Computed values

Crystal, Case, Method, Remark, Harmonic wavenumber [cm-1]
OH-terminated amorphous SiO₂ (4.1 OH nm⁻²), "gain peak (mostly the antisymmetric C-H stretch of CH3 bonded to C) in the infrared difference spectrum (after less before, reacting groups only, field normal to the surface, 20 cm-1 line width) of the step O-H* + SiMe3(OEt) → O-SiMe2(OEt)* + CH4, cell covering 1.5 square nanometres", r²SCAN+rVV10, "such values missed their lab check in r2SCAN+rVV10; one small patch, and a learned potential made the glass; the product may have lower forms", 3116